Computed values

r²SCAN run on VNi12Sb3 (P4/mmm, no. 123) finished: average net Bader charge per V atom = 1.15 e, average net Bader charge per Ni atom = -0.17 e, average net Bader charge per Sb atom = 0.28 e
r2SCAN+U run on Ni3Mn2Nb(PO4)6 (P1, no. 1) finished: average net Bader charge per Ni atom = 1.51 e, average net Bader charge per Mn atom = 1.90 e, average net Bader charge per Nb atom = 2.96 e, average net Bader charge per P atom = 3.89 e, average net Bader charge per O atom = -1.44 e